Calculated properties

Sr2CaCu2 (space group P4/mbm), yttrium on the calcium site, 1 in 6 by WC -> density of electronic states g(E) within roughly 0.4 eV on either side of the Fermi level 0.667 states/eV per atom
wolframite-type GaTaO4, (010) slab, 11.2 Å film by SOGGA -> CBM depth below vacuum 4.22 eV
D022 VAl3 (space group I4/mmm), hafnium on the aluminum site (site 2 of 2), 1 in 27 by r2SCAN -> density of electronic states g(E) within roughly 0.4 eV on either side of the Fermi level 0.283 states/eV per atom
VHf4TaC6 (space group P1), neutral vanadium on the hafnium site (site 3 of 4), 36-atom cell, from the pure elements by PBEsol -> defect formation energy 1.77 eV